Calculated properties

DFT (r2SCAN) predicts that a Ga atom (bonded to 4 O; 3.48 Å from the defect) at an O vacancy holding two H (charge 0; as two H on metals; the missing O was bonded to 2 Ga and 1 Zn; nearest metals Ga at 1.7 Å, Ga at 2.0 Å, Zn at 2.4 Å, Zn at 3.0 Å and Zn at 3.3 Å) in a-Ga-Zn-O (cation ratio Ga:Zn = 1:1) (remark: not checked against measurements; a learned potential made the glass; with the core hole its sign may differ) has an initial-state contribution to the Ga 1s binding energy shift from the average over Ga atoms in the defect-free film of -0.17 eV and a Ga 1s BE shift (initial state only, same atom, defective minus pristine) of -0.29 eV.
DFT (r2SCAN) gives a Ga atom (bonded to 4 O; 3.32 Å from the defect) at an O vacancy holding one H (charge -1; as H on metal; the missing O was bonded to 3 Ga; nearest metals Ga at 1.5 Å, Ga at 1.5 Å, Ga at 1.8 Å, Ga at 3.3 Å and Ga at 3.5 Å) in a-Ga-Zn-O (cation ratio Ga:Zn = 5:1) (remark: not checked against measurements; a learned potential made the glass; metals trap two of the electrons; without the cell's charged background, about 0.2 eV higher per unit of positive charge; with the core hole its sign may differ) an initial-state contribution to the Ga 1s binding energy shift from the average over Ga atoms in the defect-free film of 0.14 eV and a Ga 1s BE shift (initial state only, same atom, defective minus pristine) of -0.04 eV.
DFT (r2SCAN) gives a Ga atom (bonded to 5 O; 3.69 Å from the defect) at an O vacancy (charge 0; the missing O was bonded to 2 In and 1 Ga; nearest metals Ga at 1.6 Å, In at 1.7 Å, In at 2.7 Å, In at 2.9 Å and Ga at 3.4 Å) in amorphous In-Ga oxide (In:Ga = 1:2) (remark: not checked against measurements; a learned potential made the glass; with the core hole its sign may differ) an initial-state contribution to the Ga 1s binding energy shift from the average over Ga atoms in the defect-free film of 0.34 eV and a Ga 1s BE shift (initial state only, same atom, defective minus pristine) of 0.23 eV.
DFT (r2SCAN) gives a Ga atom (bonded to 4 O; to 5 O without the defect; 2.17 Å from the defect) at an O vacancy (charge +2; the missing O was bonded to 1 In and 2 Ga; nearest metals Ga at 2.2 Å, In at 2.2 Å, Ga at 2.8 Å, Zn at 3.0 Å and In at 3.1 Å) in amorphous In-Ga-Zn-O (In:Ga:Zn = 2:3:1) (remark: not checked against measurements; a learned potential made the glass; without the cell's charged background, about 0.2 eV higher per unit of positive charge; with the core hole its sign may differ) an initial-state contribution to the Ga 1s binding energy shift from the average over Ga atoms in the defect-free film of 0.51 eV and a Ga 1s BE shift (initial state only, same atom, defective minus pristine) of 0.11 eV.
DFT (r2SCAN) gives a Ga atom (bonded to 4 O; 3.82 Å from the defect) at an O vacancy holding one H (charge -1; as H on metal; the missing O was bonded to 1 Ga and 2 Zn; nearest metals Zn at 1.6 Å, Ga at 1.6 Å, Zn at 2.6 Å, Zn at 2.7 Å and Zn at 3.4 Å) in amorphous In-Ga-Zn-O (In:Ga:Zn = 2:1:1) (remark: not checked against measurements; a learned potential made the glass; it may ionize in a larger cell; metals trap two of the electrons, and in HSE06 such forms are almost never as stable as charge +1; without the cell's charged background, about 0.2 eV higher per unit of positive charge; with the core hole its sign may differ) an initial-state contribution to the Ga 1s binding energy shift from the average over Ga atoms in the defect-free film of -0.27 eV and a Ga 1s BE shift (initial state only, same atom, defective minus pristine) of -0.11 eV.
DFT (r2SCAN) predicts that a Ga atom (bonded to 5 O; 3.82 Å from the defect) at interstitial H (charge -1; as a hydroxyl; nearest metals Ga at 2.4 Å, Ga at 2.4 Å, Ga at 2.5 Å, Ga at 3.0 Å and Ga at 3.2 Å) in Ga$_2$O$_3$ in the amorphous state (remark: not checked against measurements; a learned potential made the glass; metals trap two of the electrons; without the cell's charged background, about 0.2 eV higher per unit of positive charge; with the core hole its sign may differ) has an initial-state contribution to the Ga 1s binding energy shift from the average over Ga atoms in the defect-free film of 0.10 eV and a Ga 1s BE shift (initial state only, same atom, defective minus pristine) of 0.12 eV.
DFT (r2SCAN) gives a Ga atom (bonded to 4 O; 3.67 Å from the defect) at interstitial H (charge -1; as H on metal; nearest metals Ga at 1.7 Å, In at 2.0 Å, Ga at 2.6 Å, In at 3.6 Å and Ga at 3.7 Å) in a-In-Ga-O (cation ratio In:Ga = 3:1) (remark: not checked against measurements; a learned potential made the glass; usually not the lowest form at this charge; without the cell's charged background, about 0.2 eV higher per unit of positive charge; with the core hole its sign may differ) an initial-state contribution to the Ga 1s binding energy shift from the average over Ga atoms in the defect-free film of 0.10 eV and a Ga 1s BE shift (initial state only, same atom, defective minus pristine) of -0.10 eV.
DFT (r2SCAN) gives a Ga atom (bonded to 4 O; 3.03 Å from the defect) at an O vacancy holding two H (charge 0; as two H on metals; the missing O was bonded to 2 In, 1 Ga and 1 Zn; nearest metals In at 2.0 Å, Ga at 2.3 Å, Zn at 2.6 Å, In at 2.6 Å and Zn at 3.5 Å) in low-density amorphous InGaZnO$_4$ (4.75 g/cm³) (remark: not checked against measurements; a learned potential made the glass; includes a lasting rearrangement of the glass; with the core hole its sign may differ) an initial-state contribution to the Ga 1s binding energy shift from the average over Ga atoms in the defect-free film of 0.26 eV and a Ga 1s BE shift (initial state only, same atom, defective minus pristine) of 0.01 eV.
DFT (r2SCAN) gives a Ga atom (bonded to 5 O; 3.13 Å from the defect) at interstitial H (charge +1; as a hydroxyl; nearest metals Ga at 2.5 Å, In at 2.7 Å, In at 2.8 Å, Ga at 3.1 Å and In at 3.1 Å) in a-In-Ga-O (cation ratio In:Ga = 2:1) (remark: not checked against measurements; a learned potential made the glass; includes a lasting rearrangement of the glass; without the cell's charged background, about 0.2 eV higher per unit of positive charge; with the core hole its sign may differ) an initial-state contribution to the Ga 1s binding energy shift from the average over Ga atoms in the defect-free film of 0.05 eV and a Ga 1s BE shift (initial state only, same atom, defective minus pristine) of -0.11 eV.
DFT (r2SCAN) predicts that a Ga atom (bonded to 4 O; 3.53 Å from the defect) at an O vacancy (charge 0; the missing O was bonded to 2 In and 2 Ga; nearest metals Ga at 1.7 Å, Ga at 1.8 Å, In at 2.0 Å, In at 2.4 Å and In at 3.5 Å) in amorphous In-Ga-Zn-O (In:Ga:Zn = 3:2:1) (remark: not checked against measurements; a learned potential made the glass; includes a lasting rearrangement of the glass; with the core hole its sign may differ) has an initial-state contribution to the Ga 1s binding energy shift from the average over Ga atoms in the defect-free film of 0.35 eV and a Ga 1s BE shift (initial state only, same atom, defective minus pristine) of 0.13 eV.
DFT (r2SCAN) predicts that a Ga atom (bonded to 4 O; 3.62 Å from the defect) at an O vacancy holding two H (charge 0; as two H on metals; the missing O was bonded to 1 Ga and 3 Zn; nearest metals Ga at 1.8 Å, Zn at 2.1 Å, Zn at 2.2 Å, Zn at 3.1 Å and Zn at 3.2 Å) in amorphous Ga-Zn oxide (Ga:Zn = 1:2) (remark: not checked against measurements; a learned potential made the glass; includes a lasting rearrangement of the glass; with the core hole its sign may differ) has an initial-state contribution to the Ga 1s binding energy shift from the average over Ga atoms in the defect-free film of 0.15 eV and a Ga 1s BE shift (initial state only, same atom, defective minus pristine) of 0.16 eV.
DFT (r2SCAN) predicts that a Ga atom (bonded to 5 O; 3.90 Å from the defect) at interstitial H (charge -1; as H on metal; nearest metals Ga at 1.6 Å, Zn at 1.8 Å, Zn at 3.0 Å, Ga at 3.4 Å and Ga at 3.4 Å) in a-Ga-Zn-O (cation ratio Ga:Zn = 2:1) (remark: not checked against measurements; a learned potential made the glass; usually not the lowest form at this charge; without the cell's charged background, about 0.2 eV higher per unit of positive charge; with the core hole its sign may differ) has an initial-state contribution to the Ga 1s binding energy shift from the average over Ga atoms in the defect-free film of 0.13 eV and a Ga 1s BE shift (initial state only, same atom, defective minus pristine) of 0.05 eV.